| formula | case | method | remark | result |
|---|---|---|---|---|
| the reaction HCl* → Cl* + H* on Rh(111) precovered with 6.0 N per nm² | 1.01 nm² cell | harmonic transition-state theory on RPBE//rev-vdW-DF2 | the layer has a lower arrangement that the search missed; the layer rearranges into a lower form than its reference; any barrier to entering the layer is left out | log10 of the reactive uptake coefficient at 300 °C, excluding site blocking by the layer -2.5 |
| initially bare TiN(100) with 8.4 × 10¹⁴ N cm⁻² replaced by O | reaction N(surface) + 1/2 O2(g) → O(surface) + 1/2 N2(g), surface area of 0.71 nm² per cell | rev-vdW-DF2//r2SCAN+rVV10 | not checked against measurements | mean energy change of the reaction on going from zero to this coverage -1.86 eV |
| gaseous NS | name: nitrogen monosulfide | r2SCAN-D4//ωB97X-D3(BJ) | this method's mean absolute error is over its lab check's limit | adiabatic electron affinity 1.45 eV |
| vacuum-separated Hf₀.₅Zr₀.₅O₂ (110) slab containing 6 cation planes and constructed from the tetragonal structure (space group P42/nmc) | indices in the a, b, c = 3.6, 3.6, 5.2 Å setting, Hf/Zr alternating plane by plane, after adsorption of 1 NH₃ per side per 26 Å² cell | PBEsol on r2SCAN+rVV10 geometries | not checked against measurements; it may have no barrier to the lower form; sensitive to the arrangement of H; only metastable | abs. face-to-face vacuum-level offset 0.00 eV |